Simulation summary

Compound & Space group & System & Method & Remark & Result \\
\hline
SrAgF$_{4}$ & I4/mcm, no. 140 & - & TASK & - & calculated smallest vertical gap minus fundamental gap at the TASK level 0.89 eV \\
Mn$_{3}$GeC & Pm-3m, no. 221 & - & r²SCAN & - & shear modulus 62 GPa; Young's modulus E 154 GPa \\
Li3RhAl4 & Im-3m & - & r²SCAN & - & calculated bandgap energy 0.00 eV \\
CaFeAs$_{2}$O$_{7}$ & P2$_{1}$/c, no. 14 & - & r²SCAN+U & - & bulk modulus B 65 GPa \\
GdCr$_{2}$Ge$_{2}$C & P4/mmm, no. 123 & - & r²SCAN & - & maximum atomic magnetic moment μ$_{max}$ 7.02 μ_B; saturation magnetization 0.00 T; spin polarization ratio at the Fermi energy (absolute value) 0.00 %; ferromagnetic stabilization energy relative to the lowest competing magnetic order -7 meV per magnetic atom \\
NaDyTi$_{2}$O$_{6}$ & Pmn2$_{1}$, no. 31 & (010)-oriented surface & r²SCAN+U & 4f levels left out & ionisation energy 6.92 eV \\
NiGaCrO$_{4}$ & P4$_{1}$22, no. 91 & - & the RPA on the spins' coupling (on r²SCAN+U's orbitals) & - & RPA energy difference ΔE = E(AFM) − E(FM) -8 meV per magnetic atom \\
Fe$_{2}$Ni$_{3}$ & C2/m, no. 12 & - & r²SCAN & - & mass per unit volume 8.62 g/cm³; energy relative to competing phases 41 meV atom⁻¹; cohesive energy E$_{c}$ 4.73 eV per atom; N(E$_{F}$) 0.66 per eV per atom \\
HfCu$_{2}$P$_{2}$ & P-3m1, no. 164 & - & r²SCAN & - & total magnetic moment per atom 0.00 μB per atom \\
Nb$_{6}$PdPt & Pm-3, no. 200 & - & r²SCAN & - & mass per unit volume 10.30 g/cm³; energy relative to competing phases 24 meV atom⁻¹; cohesive energy E$_{c}$ 6.36 eV per atom; N(E$_{F}$) 1.06 per eV per atom \\
AgGaTeSe & I2$_{1}$2$_{1}$2$_{1}$, no. 24 & - & HSE06 & - & calculated bandgap energy 1.32 eV \\
Mn$_{3}$Ir$_{5}$ & Cmmm, no. 65 & - & r²SCAN & - & shear modulus 156 GPa; Young's modulus E 388 GPa \\